DFT results

HSE06 gives BeCd3TeSe3 (R3m) a volume per atom of 27.0 A^3/atom. HSE06 gives Pb2SnZnS4 (Pm) (at 8 GPa) a unit-cell parameter a of 6.793 Å, a unit cell dimension b of 3.578 Å, a unit-cell parameter c of 7.978 Å, a ρ_calc of 6.559 g/cm3, a mean NN distance of 2.453 Å and a shortest Pb–neighbor distance in the first coordination shell of 2.642 Å. HSE06 predicts that ZnSnCl6 (P3) has a calculated energy gap of 2.71 eV. r2SCAN gives TaPd4 (I4/m) a ρ_calc of 13.20 g/cm3, a mean NN distance of 2.754 Å, a unit-cell parameter a of 6.296 Å, a unit-cell parameter c of 3.851 Å and a Pd-site bond length averaged over the 12 nearest neighbours of 2.787 Å. PBEsol predicts that NaAlSTe (I212121) has a volume per atom of 26.7 A^3/atom. rVV10 gives Re2SSeTe2 (P3m1) a bulk elastic modulus of 38 GPa. mBEEF predicts that Zr5Ru4In (P4/mmm) (ε_[100] = -2.4%, uniaxial) (remark: doubtful) has a density of states within about 0.2 eV of the Fermi energy of 0.434 states/eV per atom and an E(ε) − E(0) of 8.947 meV per atom. HLE16 predicts that C18H4Cl4As4S4 (P-1) (ε_[001] = +3%, uniaxial) has a calculated direct band gap of 0.977 eV. MACE-MPA-0 (machine-learned potential) predicts that TiMoCo6 (P-6m2) has a Hill-averaged shear modulus G_H of 90.21 GPa, a Hill Young's modulus E_H of 234.8 GPa, a C11 of 342.2 GPa, a C12 of 139.6 GPa, a C13 of 115.0 GPa and a C33 of 348.5 GPa. PBEsol predicts that NaGaW2O8 (P-3m1) has an elastic Debye temperature θ_D of 260.9 K. LDA predicts that ZrGe2O6 (P-31m) (remark: doubtful) has a harmonic mean of the directional hole effective masses of 1.842 m0. MACE-MPA-0 (machine-learned potential) gives CaIr2In2 (P21/m) (remark: without LO-TO splitting) a highest-frequency Γ mode without LO–TO splitting of 181 cm⁻¹. BEEF-vdW predicts that C34H44 (P-1) (1 GPa) has a harmonic mean of the directional hole effective masses of 6.705 m0. LDA predicts that IrAl2BiO8 (Cmmm) (lattice fixed to that of IrIn2BiO8) has a density of states within about 0.4 eV of the Fermi energy of 0.385 states/eV per atom, a spin polarization P close to the Fermi level of -1.52 % and a largest single-site spin moment (m_max) of 0.593 μB. MACE-MPA-0 (machine-learned potential) predicts that VWMoMn (P-43m) has a heat of formation of -0.07 eV/atom. SevenNet-0 (machine-learned potential) predicts that Sr2Bi2S7 (Imma) (remark: without LO-TO splitting) has a highest-frequency Γ mode without LO–TO splitting of 297 cm⁻¹.